ScSb₃Se₄TeS (Pm) / r2SCAN-L / hole eff. mass (directional harmonic avg.): 0.298 m_e
In₂B₂AsP₃ (Pm) / r2SCAN+SOC (remark: doubtful: the gap is so narrow that the bands may be inverted) / hole eff. mass (directional harmonic avg.): 0.316 m_e
SrZnSeO₅ (C2/c) / DFT-r2SCAN / hole eff. mass (directional harmonic avg.): 2.073 m_e
BeAg2GeO4 (I-4) / DFT-PBEsol (remark: doubtful) / hole eff. mass (directional harmonic avg.): 2.739 m_e
Hg4SSe3 (Pm) / HISS / hole eff. mass (directional harmonic avg.): 0.095 m_e
Al₆BAs₇ (R3m) / DFT-PBEsol / hole eff. mass (directional harmonic avg.): 0.181 m_e / shear modulus (VRH average): 41.03 GPa / Young's modulus (Voigt–Reuss–Hill average): 104.3 GPa / elastic stiffness coefficient c11: 131.9 GPa / elastic stiffness coefficient c12: 47.77 GPa
AgCaAsS₄ (I4̄) / AM05 / hole eff. mass (directional harmonic avg.): 2.051 m_e
Al₆As₅Sb (P4̄m2) / DFT-r2SCAN (remark: doubtful) / hole eff. mass (directional harmonic avg.): 0.300 m_e
BeAgVO4 (I-4) / DFT-HSE06 (remark: doubtful) / hole eff. mass (directional harmonic avg.): 2.252 m_e
Ba3CaSe4 (Cmmm) / GLLB-SC / hole eff. mass (directional harmonic avg.): 0.547 m_e
CaAl₂Ge₂O₈ (P3̄) / DFT-r2SCAN (remark: doubtful) / hole eff. mass (directional harmonic avg.): 5.186 m_e
In₂Ga₂P₃Sb (Cmm2) / AK13 / hole eff. mass (directional harmonic avg.): 0.218 m_e
AgAlSiTe₃Se (P1) / DFT-r2SCAN (remark: doubtful) / hole eff. mass (directional harmonic avg.): 1.127 m_e
MnGa₂S₃O (P1) / DFT-PBEsol (remark: doubtful) / hole eff. mass (directional harmonic avg.): 1.681 m_e
CsRbLi₂Te₂ (P4mm) / DFT-PBEsol / hole eff. mass (directional harmonic avg.): 0.704 m_e / shear modulus (VRH average): 10.08 GPa / Young's modulus (Voigt–Reuss–Hill average): 25.48 GPa / elastic stiffness coefficient c11: 35.69 GPa / elastic stiffness coefficient c12: 8.50 GPa
Be₂Hg₂Zn₃Te₇ (R3m) / DFT-PBEsol / hole eff. mass (directional harmonic avg.): 0.183 m_e / shear modulus (VRH average): 21.98 GPa / Young's modulus (Voigt–Reuss–Hill average): 57.37 GPa / elastic stiffness coefficient c11: 78.40 GPa / elastic stiffness coefficient c12: 31.60 GPa
Cs₂ThBr₆ (P3̄m1) / r2SCAN+D4 (remark: doubtful) / hole eff. mass (directional harmonic avg.): 1.553 m_e
BaGaPO (P3m1) / DFT-PBEsol / hole eff. mass (directional harmonic avg.): 0.239 m_e / shear modulus (VRH average): 31.17 GPa / Young's modulus (Voigt–Reuss–Hill average): 80.86 GPa / elastic stiffness coefficient c11: 121.1 GPa / elastic stiffness coefficient c12: 44.37 GPa
Ag3Al2GaSe6 (P31m) / DFT-PBEsol / hole eff. mass (directional harmonic avg.): 0.461 m_e / shear modulus (VRH average): 22.92 GPa / Young's modulus (Voigt–Reuss–Hill average): 62.09 GPa / maximum zone-centre phonon frequency ω_max of the modelled cell: 329.8 1/cm / enthalpy of mixing ΔH_mix from the P3m1 end members AgAlSe₂ and AgGaSe₂: 0.914 meV atom⁻¹ / νH: 0.354
Rb2CaMgF6 (Fm-3m) / DFT-PBEsol (remark: doubtful) / hole eff. mass (directional harmonic avg.): 3.159 m_e
Al₂Ga₄PAs₅ (Pmm2) / TASK / hole eff. mass (directional harmonic avg.): 0.219 m_e
Na₂TlInF₆ (R3) / DFT (LDA) (remark: doubtful) / hole eff. mass (directional harmonic avg.): 3.261 m_e
PbCdSe2 (P4/nmm) / GAM / hole eff. mass (directional harmonic avg.): 0.418 m_e
Rb₂LaBiS₄ (P2/m) / DFT-PBEsol / hole eff. mass (directional harmonic avg.): 0.647 m_e / shear modulus (VRH average): 22.91 GPa / Young's modulus (Voigt–Reuss–Hill average): 57.98 GPa / νH: 0.265 / longitudinal sound speed in the polycrystalline material: 3.925 km s⁻¹